Calculated properties

| compound | case | functional | remark | E_bind(F) w.r.t. F_i 7.1 Å into 4H-SiC, positive if bound, E_F at VBM(4H-SiC) [eV] | dissociation energy to interstitial F 7.1 Å inside the 4H-SiC, Fermi level at the middle of the 4H-SiC band gap [eV] | dissociation energy to interstitial F 7.1 Å inside the 4H-SiC, Fermi level at the bottom of the 4H-SiC conduction band [eV] |
|---|---|---|---|---|---|---|
| •C≡Si3 center with F added close to the SiO2/4H-SiC{0001} interface of model 3 | distance from interface 2 0.9 Å, within 4H-SiC, (000-1) C-face in contact with SiO2 | DFT-HSE06 | one site in one model; the site was built around H, so may be tight; a lower structure may be missing; not checked against measurements | 3.48 | 3.88 | 1.14 |